Calculated properties

rev-vdW-DF2 gives the reaction CH3CH2I* → C2H5* + I* on Ru(0001) precovered with 4.9 I per nm² (1.02 nm² cell) (remark: this method missed its lab check on clean surfaces' barriers; any barrier to entering the layer is left out; further bonds break past the saddle) an E_TS − E(gas-phase reactant) of -0.46 eV.

HSE06 on r²SCAN geometries gives In-doped ZnTe (F-43m, 6.25% of Zn sites substituted, 1.1×10²¹ cm⁻³) (periodic dopant array, charge state q = 0, cell fixed to the undoped r2SCAN+rVV10 lattice, no SOC) (remark: not checked against measurements; its carriers are neither clearly free nor bound) a calculated band centre of the majority-spin In s impurity band in the band gap above the VBM of 1.89 eV, a calculated lower band edge of the majority-spin In s defect band within the gap, above E_V of 1.76 eV, a calculated top of the majority-spin In s level in the gap above the valence band edge of 1.93 eV, a filling fraction of the majority-spin In s state in the bandgap of 100 % and a share on In of the majority-spin In s level in the gap of 34 %.